{"formula": "LiGaSeS", "sg": "I212121", "case": "+1.5% biaxial strain in the (001) plane, other dimensions held", "xc": "GW (G₀W₀@HSE06)", "theoretical minimum direct band gap [eV]": 4.368}
{"formula": "RbGaH4", "sg": "F-43m", "xc": "HSE06", "theoretical minimum direct band gap [eV]": 6.088}
{"formula": "BaPtS6", "sg": "P-1", "xc": "evGW@r2SCAN", "theoretical minimum direct band gap [eV]": 3.243}
{"formula": "MgZnPoTe", "sg": "Cc", "xc": "HSE06", "theoretical minimum direct band gap [eV]": 1.875}